Computed values

When LuBiAl2O6 (space group P4/mmm) (at 5 GPa) is calculated with DFT-PBE, the lowest ω<sub>opt</sub>(Γ) (< 0 if imaginary) is -252.2 cm-1. When indium gallium nitride (InGa<sub>5</sub>N<sub>6</sub>) (space group Cm, no. 8) (uniaxial [100] strain of +1%) is calculated with DFT-PBEsol, the directionally averaged hole effective mass (harmonic mean) is 0.382 m_e, the E<sub>strain</sub> is 0.893 meV per atom and the uniaxial tensile stress (negative in compression) is 2.441 GPa.